{"formula": "BiAgO2", "sg": "R-3m, #166", "xc": "r2SCAN", "cell volume per atom [A^3/atom]": 18}
{"formula": "ordered Ge0.25Si0.75", "sg": "R3m, #160", "case": "pressure: 2 GPa", "xc": "PET-OMAD-S (machine-learned potential)", "cell volume per atom [A^3/atom]": 20}